When HgCd4Te5 (R3m) is calculated with r2SCAN+rVV10, the highest principal lattice thermal conductivity (LTC) at 300 K from an r2SCAN phonon BTE calculation is 1.53 W/m·K.